First-principles data

According to rVV10, the (100) surface of Mg5Se4Te [I-4m2] (4.3 Å film) has a calculated electronic band gap of 2.2 eV. At the HSEsol level, a (100) film of BaRuIrAs2 (about 8 Å thick, with Co for the outermost Ru) shows a calculated electronic band gap of 0.0 eV. At the OFR2 level, Ti2TaGe6 [C222] shows a calculated electronic band gap of 0.0 eV. At the HSE06 level, tetragonal VFe$_2$Zn$_3$ [P4/mmm, no. 123] shows a calculated electronic band gap of 0.0 eV. According to HSE06, the (11-20) surface of LaAuAs [P3m1] (11.0 Å film) has a calculated electronic band gap of 0.0 eV. According to r²SCAN, the (11-20) surface of HgIn4As4Se [R3m] (4.3 Å film) has a calculated electronic band gap of 1.9 eV. According to mBEEF, monoclinic Fr$_2$Zn$_2$Te$_3$ (010) [C2/m, no. 12] (d$_{slab}$ = 4.5 Å) (remark: doubtful: the cells may differ in a second way, such as a distortion that only some of them made, so their differences needn't come from the stated change) has a calculated electronic band gap of 2.4 eV. At the HSEsol level, the (100) surface of Zr2TiRuN4 [P21/m] (10.2 Å film) shows a calculated electronic band gap of 0.0 eV. At the BEEF-vdW level, orthorhombic Ta$_2$Rh$_2$GaAl [Amm2, no. 38] shows a calculated electronic band gap of 0.0 eV. According to HISS, orthorhombic YMoO$_3$ (100) [Pnma, no. 62] (d$_{slab}$ = 11.8 Å) (remark: not the ground state) has a calculated electronic band gap of 1.8 eV. At the HSE06 level, cubic YScPd$_2$ (110) [Fm$\bar{3}$m, no. 225] (d$_{slab}$ = 9.5 Å) shows a calculated electronic band gap of 0.0 eV. At the HSE06 level, rhombohedral MgZn$_4$S$_3$Te$_2$ (11$\bar{2}$0) [R3m, no. 160] (d$_{slab}$ = 4.0 Å) shows a calculated electronic band gap of 3.8 eV.